TmMgInBr6 [P-31c] by r2SCAN+rVV10 -> electron effective mass in the ab plane 0.89 m0, me* along c 1.3 m0
Mg2Pt3Zr2 [R3m] by r2SCAN meta-GGA -> g(EF) 0.12 per eV per atom
SmZnPO [R-3m] by r2SCAN meta-GGA -> modulus of rigidity 59.7 GPa, modulus of elasticity in tension 151 GPa, Poisson's ratio ν 0.27, calculated density 6.34 g/cm3, incompressibility K 107 GPa, universal anisotropy index A^U 0.09
Hg2Cd [I4/mmm] by r2SCAN meta-GGA -> modulus of rigidity 9.3 GPa, modulus of elasticity in tension 25.8 GPa, Poisson's ratio ν 0.39, calculated density 11.9 g/cm3, incompressibility K 35.3 GPa, universal anisotropy index A^U 3.9